TiCo6Al6 in Immm by PBEsol -> D(E) averaged from about 0.4 eV below to about 0.4 eV above EF 1.083 states/eV per atom, spin polarisation in the vicinity of the Fermi level -35.71 %, maximum local spin moment 0.666 μB
intermetallic Ta₂MnAu₉ in #123 by HSE06 -> D(E) averaged from about 0.4 eV below to about 0.4 eV above EF 0.468 states/eV per atom, spin polarisation in the vicinity of the Fermi level -5.43 %, maximum local spin moment 4.710 μB
hafnium tin telluride (HfSnTe₄) in #164 by r²SCAN+rVV10 -> D(E) averaged from about 0.4 eV below to about 0.4 eV above EF 0.276 states/eV per atom
C5 Cr1 Si2 Ta2 in #156 by SCAN+rVV10 -> D(E) averaged from about 0.4 eV below to about 0.4 eV above EF 0.228 states/eV per atom, spin polarisation in the vicinity of the Fermi level 18.79 %, maximum local spin moment 2.180 μB
intermetallic Fe₄Pt₆CoNi in #123, at 8 GPa by r2SCAN -> D(E) averaged from about 0.4 eV below to about 0.4 eV above EF 0.714 states/eV per atom, spin polarisation in the vicinity of the Fermi level -56.40 %, maximum local spin moment 3.231 μB
intermetallic Mn₃Pt₁₂Cu in #123 by MN15-L -> D(E) averaged from about 0.4 eV below to about 0.4 eV above EF 0.725 states/eV per atom, spin polarisation in the vicinity of the Fermi level -0.27 %, maximum local spin moment 4.317 μB
cadmium tungsten nitride (Cd₃W₂N₆) in #139 by r2SCAN -> D(E) averaged from about 0.4 eV below to about 0.4 eV above EF 0.108 states/eV per atom
Al5N2PAs2 in R3m, R3m order with 20% unlike pairs by SCAN+rVV10 -> D(E) averaged from about 0.4 eV below to about 0.4 eV above EF 0.046 states/eV per atom
Ge10Sn3SiC2 in Cm, +3.6% uniaxial strain along [010], other dimensions held by PBEsol -> D(E) averaged from about 0.4 eV below to about 0.4 eV above EF 0.213 states/eV per atom, energy relative to the unstrained structure 9.933 meV/atom, σ_uniaxial (tensile > 0) 4.113 GPa
TaMoO5 in Pmma by r2SCAN -> D(E) averaged from about 0.4 eV below to about 0.4 eV above EF 0.294 states/eV per atom
intermetallic CrRh₂Pb in #139, +2% equibiaxial strain in (001) by LDA -> D(E) averaged from about 0.4 eV below to about 0.4 eV above EF 0.785 states/eV per atom, maximum local spin moment 2.747 μB
VSeS in Pm, no spin by rev-vdW-DF2 -> D(E) averaged from about 0.4 eV below to about 0.4 eV above EF 0.701 states/eV per atom, energy relative to the ferromagnetically initialized configuration 3.39 meV per V atom